First-principles data

HSE06 without spin-orbit coupling, averaged at 300 K, over all directions predicts that zinc-blende aluminum monophosphide (F4̄3m, cubic) (carriers: holes) has a non-SOC HSE06 average mh* of 0.59 m_e.

HSE06+D3 gives Hg₂CdZnS₄ (I4̄2m, tetragonal) a net magnetic moment μ of 0.00 μB/atom.

r2SCAN+U+rVV10 predicts that VReOF₅·4H₂O (P2₁, monoclinic) has a shear elastic modulus of 28 GPa and a modulus of elasticity in tension of 66 GPa.

the study of a defect (r2SCAN, against HSE06's band edges) predicts that Ag in an interstitial position in beta-bismuth orthotantalate has an E_form (mid-gap Fermi level, growth conditions favoring the defect) of 2.35 eV and an energy to form the interstitial from its elemental reservoir at a mid-gap Fermi level of 2.35 eV.

r2SCAN gives Y₁₆InSi₃₁ (Fmm2, orthorhombic) a theoretical density of 4.30 g cm⁻³, an E_compound − E_competing phases of 106 meV per atom, a cohesive energy of 4.98 eV per atom and a density of states at the Fermi level of 0.53 per eV per atom.

r2SCAN with spin-orbit coupling predicts that Sr₃Ga₂As₄ (C2/c, monoclinic) (temperature: 300, doping: 20) has a conductivity effective mass at an electron concentration of 10²⁰ cm⁻³ and 300 K of 0.51 m_e, a peak thermoelectric power factor (PF) for electrons at room temperature with a constant relaxation time of 10 fs of 6.3 μW/(cm K²), an n-type PF_max (best axis, 300 K, τ = 10 fs) of 10.1 μW/(cm K²), a hole conductivity effective mass m*c (p = 10²⁰ cm⁻³, T = 300 K) of 0.50 m_e, a p-type PF_max (300 K, τ = 10 fs) of 2.7 μW/(cm K²) and a maximum p-type power factor along the best axis at room temperature (τ = 10 fs) of 4.9 μW/(cm K²).

PET-MAD, on structures that it relaxed and DFT didn't gives a (001)-oriented surface of Hf₂TiN₃ (I4/mmm, tetragonal) (remark: on (001), with the saddle 0.01 eV below the gas) a MLIP activation barrier Ea for H₂O dissociation from the gas phase at MLIP-optimized geometries of 0.00 eV.

r2SCAN gives Ag3InGa2Se6 (I-4) a net magnetic moment μ of 0.00 μB/atom.